DFT results

In₂CuSn (C2/m) by DFT (PBEsol) => distance from copper to the closest atom in its first coordination shell 2.677 Å, maximum distance from Cu to its first-shell neighbors 2.703 Å